formula; symmetry; case; functional; remark; highest optical phonon frequency at Γ [cm^-1]
MgBa2S3; P-3m1; -; DFT-HSE06; without LO-TO splitting; 296
TaAu; P4/nmm; -2.4% uniaxial strain along [100]; DFT-PBEsol; without LO-TO splitting; 185
ordered Ge0.75Si0.25; Pmma; (010) in-plane biaxial strain of +3%, no out-of-plane cell relaxation; rVV10; without LO-TO splitting; 353
PtZn3; P63/mmc; -; PET-MAD-S 1.6 (machine-learned potential); without LO-TO splitting; 219
Ag2BaBr8; I422; -; PET-MAD-S 1.6 (machine-learned potential); "doubtful: it relaxed to a cell whose proportions differ from the given one's by over 8%; without LO-TO splitting"; 246
RhNb; Pm-3m; in the unit cell of MnRh; MACE-MPA-0 (machine-learned potential); without LO-TO splitting; 181
InTi2S; R3m; -; DFT-PBEsol; without LO-TO splitting; 427
In5N2PAs2; R3m; +0.8% (0001) biaxial strain; DFT-PBEsol; without LO-TO splitting; 506
Cu5Ag; P4/mmm; -; MACE-MPA-0 (machine-learned potential); without LO-TO splitting; 225
Cu3Au-type SnPt3; -; -; DFT-HSE06; without LO-TO splitting; 175
Al4NAs3; Amm2; (010) in-plane biaxial strain of +3%, no out-of-plane cell relaxation; GFN1-xTB (tight binding); "doubtful: it relaxed to a cell whose proportions differ from the given one's by over 8%; without LO-TO splitting"; 433
NbSnGe2; Pmc21; -; DFT-r2SCAN; without LO-TO splitting; 259